Calculated properties

crystal & space group & method & result \\
\hline
NiMg$_3$Y$_4$ & No. 123 & r2SCAN & inverse volume compressibility 48.3 GPa \\
Co2FeSnO6 & R3 & r²SCAN+U & magnetic moment 0.2 Bohr magnetons per atom \\
BiRb$_2$Cs$_4$Sb & No. 187 & r²SCAN+rVV10 & n(Cs 5p) per atom summed over filled states 6.0; band center ε_5p − E$_{VBM}$ of occupied Cs states -10.00 eV; n(Rb 4p) per atom summed over filled states 6.0; band center ε_4p − E$_{VBM}$ of occupied Rb states -12.36 eV; n(Bi 6s) per atom summed over filled states 1.8; band center ε_6s − E$_{VBM}$ of occupied Bi states -8.89 eV \\
Y6ScMg5 & Immm & r2SCAN & n(Y 4d) per atom summed over filled states 2.4; E$_F$-referenced center of mass of the occupied Y 4d partial DOS -1.06 eV; n(Sc 3d) per atom summed over filled states 1.7; E$_F$-referenced center of mass of the occupied Sc 3d partial DOS -0.91 eV \\
Al$_2$ZnRh & No. 119 & r2SCAN & ratio of absorption cross-section to particle volume for a small sphere suspended in water at wavelengths of 400 to 700 nm 15 μm²/μm³; ratio of absorption cross-section to particle volume for a small sphere suspended in water at wavelengths of 700 to 1350 nm 7.3 μm²/μm³ \\
In$_4$Au$_2$PdBa & No. 166 & r2SCAN & volume per atom 25 A^3/atom \\
Sn$_3$Hf$_5$Ge & No. 193 & r2SCAN & volume per atom 21 A^3/atom \\
Al$_9$Pd$_2$Y & No. 141 & r2SCAN & L* (CIELAB colour) 85; a* 2; CIELAB b* 0.00; C* 2 \\